Q: What does PBE0-D3(BJ)/SMD//B3LYP-D4 give for Al–O bond cleavage in Al(OH)F(H2O)-OAl(OH)2(H2O) (a cluster model of Al2O3) by H3PO4 in aqueous solution (extra explicit waters: 3, etchant: 1 M, path: new group binds to the metal first) (remark: this method missed its lab check; the change with temperature is unreliable; the metal has fewer neighbors than in many solids, so may react far more easily than its film; the metal may hold too few waters; ωB97M-V's barriers on metals are below measured ones; forms with a further bridge, which can be much lower, were left out)?
A: The log10 of the Eyring rate per bond in s⁻¹ (80 °C, 1 mol/L of etchant) is 4.6 and the log10 of the Eyring rate per bond in s⁻¹ (160 °C, 1 mol/L of etchant) is 6.0.

Q: What does ωB97M-V/C-PCM//B3LYP-D4 give for the aqueous cleavage of the Si-C bond of SiF3-CH2SiH3 (a cluster model of SiC or SiCO) by HF with H3O⁺ (associative route in 1 M pre-associated etchant with 3 extra explicit solvent waters) (remark: this method missed its lab check; the change with temperature is unreliable)?
A: The log10 of the Eyring rate per bond in s⁻¹ (80 °C, 1 mol/L of preassociated etchant) is -13.2.

Q: What does LC-ωPBE-D3(BJ)/SMD//B3LYP-D4 give for the wet-etch scission of the Si-O linkage of the low-k or silane-monolayer model cluster Si(C(CH3)3)(OH)2-OSiH3 by H3PO4 (explicit solvation by 3 further H2O, 1 mol dm⁻³ etchant, by an associative mechanism) (remark: this method missed its lab check; the change with temperature is unreliable)?
A: The log10 of the Eyring rate per bond in s⁻¹ (80 °C, 1 mol/L of etchant) is -3.6 and the log10 of the Eyring rate per bond in s⁻¹ (160 °C, 1 mol/L of etchant) is -2.6.

Q: What does ωB97M-V/C-PCM//B3LYP-D4 give for cleavage of the Si-C bond in Si(OH)3-C6H5 by aqueous OH⁻, a cluster model for as-deposited and plasma-treated low-k dielectrics (explicit solvation by 3 further H2O, 1 mol dm⁻³ etchant, by an associative mechanism) (remark: this method missed its lab check; the change with temperature is unreliable; B3LYP-D4 and ωB97M-V disagree, so the saddle may be misplaced)?
A: The log10 of the Eyring rate per bond in s⁻¹ (80 °C, 1 mol/L of etchant) is -3.7.

Q: What does PBE0-D3(BJ)/SMD//B3LYP-D4 give for Si–O bond cleavage in Si(OH)3-OSiH3 (a cluster model of SiO2) by H3PO4 in aqueous solution (explicit solvation by 4 further H2O, 1 mol dm⁻³ etchant, by an associative mechanism) (remark: this method missed its lab check; the change with temperature is unreliable)?
A: The log10 of the Eyring rate per bond in s⁻¹ (80 °C, 1 mol/L of etchant) is 1.8 and the log10 of the Eyring rate per bond in s⁻¹ (160 °C, 1 mol/L of etchant) is 1.7.

Q: What does r2SCAN-D4/SMD//B3LYP-D4 give for the aqueous cleavage of the Si-O bond of Si(CH3)2(OH)-OSi(OH)3 (a cluster model of a low-k organosilicate) by HF with H3PO4 (3 further explicit waters, etchant at 1 mol/L, its parts already together, associative path) (remark: this method missed its lab check; the change with temperature is unreliable)?
A: The log10 of the Eyring rate per bond in s⁻¹ (80 °C, 1 mol/L of preassociated etchant) is 0.5 and the log10 of the Eyring rate per bond in s⁻¹ (160 °C, 1 mol/L of preassociated etchant) is 0.6.

Task: estimate the PBE0-D3(BJ)/SMD//B3LYP-D4 result for Ga–O bond cleavage in GaCl2(H2O)-OGa(OH)2(H2O) (a cluster model of Ga2O3) by H3PO4 in aqueous solution (extra explicit waters: 3, etchant: 1 M, path: new group binds to the metal first) (remark: this method missed its lab check; the change with temperature is unreliable; a structure keeps a stray imaginary mode; the metal has fewer neighbors than in many solids, so may react far more easily than its film; the metal may hold too few waters; ωB97M-V's barriers on metals are below measured ones; forms with a further bridge, which can be much lower, were left out).
Answer: log10 of the Eyring rate per bond in s⁻¹ (80 °C, 1 mol/L of etchant) 7.1 and log10 of the Eyring rate per bond in s⁻¹ (160 °C, 1 mol/L of etchant) 7.9

Q: What does PBE0-D3(BJ)/SMD//B3LYP-D4 give for the aqueous oxidation of the Si-Si bond of SiH(SiH3)F-SiH3 (a silicon cluster model) by peracetic acid with HF (extra explicit H2O: 3, etchant: 1 M and preassociated, oxidation: multistep) (remark: this method missed its lab check; the change with temperature is unreliable)?
A: The log10 of the Eyring rate per bond in s⁻¹ (80 °C, 1 mol/L of preassociated etchant) is 1.4.